DFT results

crystal & system & theory & remark & result \\
\hline
Zn atom inserted into amorphous W$_{39}$Si$_{23}$N$_{38}$ & initially placed in the largest voids and relaxed, averaged over sites & PBEsol on r²SCAN geometries & the same calculation in r2SCAN missed its lab check; a learned potential made the glass; an estimate, as the glass settled further at some sites; the glass settled further at some sites; single hops understate the barrier to diffusion & dissolution energy at the saddle point of the lowest-barrier hop, relative to bulk Zn 1.43 eV \\
an extra Li atom in amorphous Ni50Zr50 & relaxed from the largest voids, mean over sites & PBEsol on r²SCAN geometries & not checked against measurements; a learned potential made the glass; some hops end in hardly any well & dissolution energy at the saddle point of the lowest-barrier hop, relative to bulk Li 1.50 eV \\
Nb atom inserted into amorphous NbN & initially placed in the largest voids and relaxed, averaged over sites & PBEsol on r²SCAN geometries & the same calculation in r2SCAN missed its lab check; a learned potential made the glass; an estimate, as the glass settled further at some sites; the glass settled further at some sites; other atoms move most in some hops; single hops understate the barrier to diffusion & dissolution energy at the saddle point of the lowest-barrier hop, relative to bulk Nb 1.58 eV \\
Re atom inserted into amorphous Ru$_{50}$Ti$_{50}$ & initially placed in the largest voids and relaxed, averaged over sites & r2SCAN & not checked against measurements; a learned potential made the glass; other atoms move most in some hops & dissolution energy at the saddle point of the lowest-barrier hop, relative to bulk Re 1.97 eV \\
Na atom inserted into amorphous Ni$_{50}$Zr$_{50}$ & initially placed in the largest voids and relaxed, averaged over sites & RPBE on r²SCAN geometries & not checked against measurements; a learned potential made the glass; other atoms move most in some hops & dissolution energy at the saddle point of the lowest-barrier hop, relative to bulk Na 3.06 eV \\
Ta atom inserted into amorphous Ir$_{45}$Ta$_{55}$ & initially placed in the largest voids and relaxed, averaged over sites & PBEsol on r²SCAN geometries & not checked against measurements; a learned potential made the glass; other atoms move most in some hops & dissolution energy at the saddle point of the lowest-barrier hop, relative to bulk Ta 1.90 eV \\
an extra Au atom in amorphous Cu50Zr50 & relaxed from the largest voids, mean over sites & r2SCAN & not checked against measurements; a learned potential made the glass; other atoms move most in some hops & dissolution energy at the saddle point of the lowest-barrier hop, relative to bulk Au 0.20 eV \\
an extra Ga atom in amorphous NbN & relaxed from the largest voids, mean over sites & PBEsol on r²SCAN geometries & the same calculation in r2SCAN missed its lab check; a learned potential made the glass; other atoms move most in some hops; an estimate, as the glass settled further at some sites; single hops understate the barrier to diffusion & dissolution energy at the saddle point of the lowest-barrier hop, relative to bulk Ga 2.79 eV \\